Simulation summary

Compound; System; Functional; Remark; A_iso(¹⁷⁷Hf) [MHz]; ¹⁷⁷Hf dipolar HFC A_dip (A∥ = A_iso + 2A_dip) [MHz]
monoclinic HfO₂; vacancy–C defect pair (V_O–C_O), charge -1, spin 1/2, on the O site with 4 Hf at a mean 2.20 Å and the O site with 3 Hf at a mean 2.08 Å, about C1 symmetry, nucleus: Hf with 5 O at 2.09 to 2.20 Å and 1 C at 2.11 Å, 4.1 Å from the atom with the most spin; DD-PBE0 on HSE06 geometries; "hardly checked against measurements for such a metal; the orbital term is left out, and may be large; the isotropic part lacks core polarization"; 20.7; 4.38